Calculated properties

formula; space group; functional; remark; mixing energy relative to Ti3Fe2Zn and Ti3Co2Zn in the P4/mmm structure [meV atom⁻¹]
Ti3FeCoZn; I4/mmm, no. 139; PET-OMat-S (machine-learned potential); doubtful: the cell and its end members may not have kept one structure; 1.516